{"compound": "K2NiF4-type Ca2SiO4", "space_group": "I4/mmm", "system": "K substituting for Ca, 1 in 10", "method": "MACE-MPA-0 (machine-learned potential)", "ΔE_sub [eV]": 3.5}
{"compound": "CrNi7", "space_group": "Fm-3m", "system": "palladium-for-nickel substitution (Pd_Ni) (next to 12 Ni), 1 of 28 replaced", "method": "GGA-PBEsol", "ΔE_sub [eV]": 0.3}